An O atom (bonded to 3 Ga and 1 Zn; to 3 Ga without the defect; 3.78 Å from the defect) at interstitial H (charge -1; as a hydroxyl; nearest metals Zn at 2.1 Å, Ga at 2.3 Å, Ga at 2.5 Å, In at 2.9 Å and In at 3.2 Å) in amorphous InGaZnO4 (cooled at 270 K/ps) was studied in r2SCAN meta-GGA (remark: such values missed their lab check; a learned potential made the glass; metals trap two of the electrons, and in HSE06 such forms are almost never as stable as charge +1; includes a lasting rearrangement of the glass), where its C_Q(¹⁷O) equals -3.24 MHz and its quadrupole asymmetry parameter η equals 0.77.
Within HSE06 ΔSCF on r²SCAN geometries, the Ge_Si-V_O complex in low quartz (O₂Si) (charge 0, atom: O with 1 Si at 1.61 Å and 1 Ge at 1.78 Å, 1.8 Å from the defect) (remark: such values missed their lab check) is found to have an O 1s core-level binding energy shift from the defect-free crystal of -0.80 eV.